Calculated properties

r2SCAN predicts that O_i in TaB2 (space group P6/mmm) (at 1 bar O2, assuming no compound formation) (remark: not checked against measurements; the real crystal is probably full of vacancies, unlike this ideal one) has a log10 of the oxygen solubility (atoms per host atom) at 100 °C of -25.7, a log10 of the oxygen solubility (atoms per host atom) at 400 °C of -16.4 and a log10 of the oxygen solubility (atoms per host atom) at 800 °C of -12.0.

PBEsol on rescaled r2SCAN geometries predicts that interstitial O in MoSi2 (space group I4/mmm) (under 1 bar of O2, if no compound forms) (remark: not checked against measurements) has a log10 of the oxygen solubility (atoms per host atom) at 100 °C of -17.6, a log10 of the oxygen solubility (atoms per host atom) at 400 °C of -11.9 and a log10 of the oxygen solubility (atoms per host atom) at 800 °C of -9.2.